C2/m β-Ga2O3 with 2.5% Ge substitution on the Ga sublattice (9.5×10²⁰ dopants/cm³), periodic array of neutral dopants, site beside 4 O, at the undoped r2SCAN lattice, site symmetry m, no spin-orbit coupling by TASK on r2SCAN geometries (remark: not checked against measurements; another form is close in energy, and other methods may prefer it) => EF relative to the CB edge (undoped host, equal number of excess electrons, jellium countercharge) 0.976 eV
amorphous In-Ga-Zn oxide (In:Ga:Zn = 1:1:4), Ga atom (bonded to 4 O at 1.83 to 1.88 Å), defect-free, quenched sample 4 by HSE06 on r2SCAN geometries (remark: such values missed their lab check; a learned potential made the glass) => gallium-71 quadrupolar coupling C_Q -16.5 MHz